First-principles data

Q: What does DFT-r2SCAN give for CuScSnSe₂S [Cmcm, orthorhombic]?
A: The absolute value of the nuclear quadrupole coupling constant of scandium is 5.26 MHz, the highest pure quadrupole resonance frequency of scandium is 1.10 MHz, the principal component of the electric field gradient at the tin site is -2.98 ×10²¹ V/m², the η of the EFG at Sn is 0.52, the principal component of the electric field gradient at the selenium site is 5.00 ×10²¹ V/m² and the η of the EFG at Se is 0.90.

Task: estimate the DFT-r2SCAN result for CaNiIn [Pnma, orthorhombic].
Answer: absolute value of the nuclear quadrupole coupling constant of nickel 6.17 MHz, highest pure quadrupole resonance frequency of nickel 3.14 MHz, principal component of the electric field gradient at the indium site 8.62 ×10²¹ V/m², η of the EFG at In 0.21, absolute value of the nuclear quadrupole coupling constant of indium 161 MHz and highest pure quadrupole resonance frequency of indium 26.7 MHz

Task: estimate the DFT-r2SCAN result for BaMg₂In₂ [I4/mmm, tetragonal].
Answer: absolute value of the nuclear quadrupole coupling constant of magnesium 1.51 MHz, highest pure quadrupole resonance frequency of magnesium 0.452 MHz, principal component of the electric field gradient at the indium site 2.27 ×10²¹ V/m², η of the EFG at In 0.00, absolute value of the nuclear quadrupole coupling constant of indium 42.5 MHz and highest pure quadrupole resonance frequency of indium 7.08 MHz

Task: estimate the DFT-r2SCAN result for Rh₃BSb [P-1, triclinic].
Answer: absolute value of the nuclear quadrupole coupling constant of antimony 179 MHz and highest pure quadrupole resonance frequency of antimony 53.1 MHz

Q: What does DFT-r2SCAN give for BaSrMgAg [Amm2]?
A: The absolute value of the nuclear quadrupole coupling constant of strontium is 18.1 MHz, the highest pure quadrupole resonance frequency of strontium is 2.92 MHz, the principal component of the electric field gradient at the magnesium site is -0.81 ×10²¹ V/m², the η of the EFG at Mg is 0.56, the absolute value of the nuclear quadrupole coupling constant of magnesium is 3.91 MHz and the highest pure quadrupole resonance frequency of magnesium is 1.11 MHz.

Task: estimate the r2SCAN+rVV10 result for Ba₂GeTe₅ [Pnma, orthorhombic].
Answer: absolute value of the nuclear quadrupole coupling constant of germanium 28.9 MHz and highest pure quadrupole resonance frequency of germanium 4.76 MHz

Task: estimate the DFT-r2SCAN result for Hf3Pt4Bi2Sb2 [I-42m].
Answer: absolute value of the nuclear quadrupole coupling constant of antimony 137 MHz and highest pure quadrupole resonance frequency of antimony 41.2 MHz

Q: What does r2SCAN+rVV10 give for C₁₅H₅BBr₂Cl₄F₂N₂O [P-1, triclinic]?
A: The absolute value of the nuclear quadrupole coupling constant of oxygen is 11.4 MHz and the highest pure quadrupole resonance frequency of oxygen is 3.05 MHz.

Q: What does DFT-r2SCAN give for CaCu₈Zn₄ [I4/mmm, tetragonal]?
A: The absolute value of the nuclear quadrupole coupling constant of zinc is 9.03 MHz and the highest pure quadrupole resonance frequency of zinc is 2.41 MHz.

Task: estimate the DFT-r2SCAN result for La4PdAl [P21/m].
Answer: absolute value of the nuclear quadrupole coupling constant of aluminum 2.32 MHz and highest pure quadrupole resonance frequency of aluminum 0.625 MHz

Q: What does DFT-r2SCAN give for CsCaPO4 [P21/m]?
A: The absolute value of the nuclear quadrupole coupling constant of calcium is 1.64 MHz, the highest pure quadrupole resonance frequency of calcium is 0.339 MHz, the principal component of the electric field gradient at the phosphorus site is -0.85 ×10²¹ V/m² and the η of the EFG at P is 0.87.

Q: What does DFT-r2SCAN give for YAgGa₂Al₂ [P-3m1, trigonal]?
A: The absolute value of the nuclear quadrupole coupling constant of gallium is 31.5 MHz, the highest pure quadrupole resonance frequency of gallium is 15.8 MHz, the principal component of the electric field gradient at the aluminum site is 1.81 ×10²¹ V/m², the η of the EFG at Al is 0.00, the absolute value of the nuclear quadrupole coupling constant of aluminum is 6.42 MHz and the highest pure quadrupole resonance frequency of aluminum is 1.93 MHz.